(101) Ni₃Pt₂Fe₂ surface (I4/mmm), 7.8 Å film by DFT-PBEsol -> specific surface energy 2.48 J m⁻²
(101̄0) In₃PdCa₃Ge₂ surface (P6̄2m), 12.6 Å film by r2SCAN+SOC (remark: doubtful: it includes the strain energy of another functional's geometry) -> specific surface energy 0.93 J m⁻²
(112̄0) PdCo₂La₆ surface (P3̄1m), 7.0 Å film by PET-OMat-S (machine-learned potential) -> specific surface energy 0.64 J m⁻²
(100) Al₃MoTi₂ surface (Cmmm), 6.1 Å film by DFT-r2SCAN -> specific surface energy 1.84 J m⁻²
Al2Si2O7 (P21/c), (010) surface, 14.0 Å film by DFT-r2SCAN -> specific surface energy 1.21 J m⁻²
Fe5Pt (R-3m), (11-20) surface, 3.9 Å film by MACE-MPA-0 (machine-learned potential) (remark: not the ground state) -> specific surface energy 1.13 J m⁻²
(110) NiRu₄Y₅ surface (P4/mmm), 9.5 Å film by optB86b-vdW (remark: doubtful: it includes the strain energy of another functional's geometry) -> specific surface energy 1.78 J m⁻²
ScGeTe (P4/nmm), (100) surface, 9.6 Å film by DFT-PBEsol -> specific surface energy 1.09 J m⁻²
(001) Cu₃Pt₂Co₂ surface (C2/m), 11.9 Å film by PET-OMat-S (machine-learned potential) -> specific surface energy 2.02 J m⁻²
(100) InMg₂SrGe surface (I4mm), 9.1 Å film by DFT (LDA) (remark: doubtful: it includes the strain energy of another functional's geometry) -> specific surface energy 0.91 J m⁻²
(111) Ga₂Sc₆N surface (Fm3̄m), 20.1 Å film by SOGGA (remark: doubtful: it includes the strain energy of another functional's geometry) -> specific surface energy 1.50 J m⁻²
(101) AgNiZr₄ surface (P4/mcc), 4.1 Å film by BEEF-vdW (remark: doubtful: it includes the strain energy of another functional's geometry) -> specific surface energy 1.63 J m⁻²
(010) Zn₂MgTe₃ surface (Cc), 19.8 Å film by DFT (LDA) (remark: doubtful: it includes the strain energy of another functional's geometry) -> specific surface energy 0.41 J m⁻²
(100) PdPtCoV surface (I4̄m2), 5.6 Å film by SevenNet-l3i5 (machine-learned potential) -> specific surface energy 1.98 J m⁻²
(100) ScLa₂Te₂S₂ surface (I4/mmm), 7.2 Å film by DFT-HSE06 (remark: doubtful: it includes the strain energy of another functional's geometry) -> specific surface energy 0.51 J m⁻²
(101̄0) SnAgSc surface (P6₃mc), 15.8 Å film by DFT (LDA) (remark: doubtful: it includes the strain energy of another functional's geometry) -> specific surface energy 1.60 J m⁻²
(010) Al₃Ir surface (Pnma), 11.5 Å film by DFT-HSE06 (remark: doubtful: it includes the strain energy of another functional's geometry) -> specific surface energy 1.65 J m⁻²
(101̄0) Ga₃NiRh₂Zr₃ surface (P6̄2m), 6.2 Å film by DFT-r2SCAN -> specific surface energy 2.11 J m⁻²
HgGeS (P3m1), (11-20) surface, 7.1 Å film by DFT (LDA) (remark: doubtful: it includes the strain energy of another functional's geometry) -> specific surface energy 0.24 J m⁻²
(010) Cd₃LiCsO₄ surface (Cm), 5.6 Å film by MACE-MPA-0 (machine-learned potential) -> specific surface energy 0.64 J m⁻²
(010) Ag₂GeSbS₄ surface (Pmn2₁), 12.0 Å film by HISS (remark: doubtful: it includes the strain energy of another functional's geometry) -> specific surface energy 0.13 J m⁻²
(010) Pu surface (Fddd), 9.7 Å film by DFT-HSE06 (remark: doubtful: it includes the strain energy of another functional's geometry) -> specific surface energy 1.89 J m⁻²
(010) ZnCa₅O₆ surface (C2/m), 5.0 Å film by vdW-DF3-opt2 (remark: doubtful: it includes the strain energy of another functional's geometry) -> specific surface energy 1.75 J m⁻²
(110) InPt₂Sc surface (P4/mmm), 21.9 Å film by PET-MAD-S 1.6 (machine-learned potential) -> specific surface energy 1.01 J m⁻²